Calculated properties

γ-indium monoselenide (space group R3m), Ta interstitial (Ta_{i}) by DD-RSH-CAM -> shortest Ta–Se bond length, q = +3 2.67 Å, shortest Ta–Se bond length, q = +2 2.70 Å, shortest Ta–Se bond length, q = 0 2.61 Å, shortest Ta–Se bond length, q = -1 2.54 Å
2H-MoSe2 (space group P63/mmc), interstitial Ta by hybrid DFT (HSE06) -> shortest Ta–Se bond length, q = +3 2.57 Å, shortest Ta–Se bond length, q = +2 2.59 Å, shortest Ta–Se bond length, q = -1 2.34 Å
zinc-blende ZnSe (space group F-43m), interstitial Ta by DD-RSH-CAM -> shortest Ta–Se bond length, q = +3 2.68 Å, shortest Ta–Zn bond length, q = +2 2.74 Å, shortest Ta–Zn bond length, q = +1 2.54 Å
monoclinic arsenic(III) selenide (space group C2/m), Ta interstitial (Ta_{i}) by hybrid DFT (HSE06) -> shortest Ta–Se bond length, q = -1 2.36 Å